First-principles data

[r2SCAN+SOC] A15 tungsten: density of states within about 0.2 eV of the Fermi energy = 0.313 states/eV per atom
[HSE06+D3] ordered Ga₀.₈₇₅Al₀.₁₂₅S (P3m1), (0001) in-plane biaxial strain of +2%: mean atomic volume = 22.7 Å³ per atom
[DFT (PBEsol)] GeTiO₃ (Pm-3m): incompressibility = 198 GPa
[r2SCAN meta-GGA] NaSnAs (P6₃mc): average electron effective mass = 0.26 m₀
[DFT-LDA] HfPtMn (I4mm): density of states within about 0.4 eV of the Fermi energy = 0.749 states/eV per atom, maximum spin magnetic moment on a single atom = 2.973 Bohr magnetons
[PET-OMat-S (machine-learned potential)] HfNiGa (P-62m), -3% biaxial strain in the (0001) plane: strain energy = 8.315 meV/atom, average of the two in-plane principal stresses (tension taken as positive) = -2.651 GPa
[DFT-LDA] HfFe₄Co (F-43m): E_f = -0.17 eV atom⁻¹
[rigid-ion Morse (force field)] Ba₃NiO₄ (R-3c), +2% axial strain along [0001] at fixed cross-section: strain energy = 2.145 meV/atom, uniaxial stress (tension positive) = 1.756 GPa
[PET-OMAD-S (machine-learned potential)] Sc₈Au₆CdIn (C2/m): mean atomic volume = 19.4 Å³ per atom
[vdW-DF3-opt1] K2CuCoH6 (P-3m1): mean atomic volume = 12.0 Å³ per atom
[MACE-MPA-0 (machine-learned potential)] Zr₄N₂O₅ (I4cm) (remark: without LO-TO splitting): highest phonon wavenumber at q = 0 (without LO–TO splitting) = 690 1/cm
[DFT (PBEsol)] Cr₆GaGe (Pm-3), (001) in-plane biaxial strain of +1.2%: density of states within about 0.2 eV of the Fermi energy = 0.773 states/eV per atom, strain energy = 4.690 meV/atom, average of the two in-plane principal stresses (tension taken as positive) = 5.844 GPa
[DFT (PBEsol)] SiGe (P-6m2), -0.75% biaxial strain in the (10-10) plane (remark: doubtful: the gap is so narrow that the bands may be inverted): average electron effective mass = 0.31 m₀
[EAM (force field)] TaNi₅ (P-62m) (remark: without LO-TO splitting): highest phonon wavenumber at q = 0 (without LO–TO splitting) = 301 1/cm
[PET-OMat-S (machine-learned potential)] Rb₂CaBr₄ (I4/mmm): G_VRH = 6.97 GPa, isotropic Young's modulus in the Voigt–Reuss–Hill (VRH) scheme = 18.09 GPa, C11 = 32.61 GPa, C12 = 4.64 GPa, C13 = 7.77 GPa, C33 = 28.24 GPa
[DFT (PBEsol)] Bi₂SiN₂O₂ (P-3m1), at the lattice parameters of Bi₂CN₂O₂: strong-absorption onset (α = 10 μm⁻¹) = 1.244 eV, reflectivity at 589 nm = 25.18 %, index of refraction at 589 nm = 2.897, imaginary refractive index (589 nm) = 0.550, index of refraction at 193 nm = 2.075, imaginary refractive index (193 nm) = 1.852
[DFT (PBEsol)] ZrWCoSi₂ (I-4m2): cell length a = 3.732 Å, unit-cell parameter c = 10.72 Å, mass per unit volume = 8.675 g/cm³, nearest-neighbor distance averaged over all atoms = 2.461 Å, shortest center-to-vertex distance in the Zr coordination polyhedron = 2.879 Å, d_max from Zr to its first coordination shell = 2.879 Å
[DFT (PBEsol)] TiFeCoSi (F-43m): density of states within about 0.4 eV of the Fermi energy = 0.583 states/eV per atom, spin polarisation near the Fermi level = 57.28 %, maximum spin magnetic moment on a single atom = 0.607 Bohr magnetons
[GLLB-SC] C10H6Tl2F4N4 (C2/m), at 4 GPa (remark: doubtful): hole eff. mass (directional harmonic avg.) = 2.378 m₀
[DFT-LDA] β-SnS (Cmcm), +1.6% uniaxial strain along [010]: median optical excitation energy = 2.443 eV
[B1WC] C₂₀H₁₈ (C2), (001) plane strained biaxially by +3.6%, remaining dimensions unchanged: calculated Eg^dir = 4.292 eV
[DFT (PBEsol)] YAuOS (Cmme): mean atomic volume = 17.1 Å³ per atom
[HSEsol] LiCdBN₂ (I-4m2): C13 = 75.95 GPa, C33 = 165.2 GPa, C44 = 11.14 GPa, VRH Poisson's ratio = 0.389, polycrystalline longitudinal sound velocity = 5.662 km s⁻¹, polycrystalline shear wave velocity = 2.418 km s⁻¹
[DFT (PBEsol)] MnNi6Cu (P4/mmm): C13 = 159.7 GPa, C33 = 277.9 GPa, C44 = 141.1 GPa, maximum spin magnetic moment on a single atom = 2.941 Bohr magnetons, VRH Poisson's ratio = 0.289, polycrystalline longitudinal sound velocity = 6.026 km s⁻¹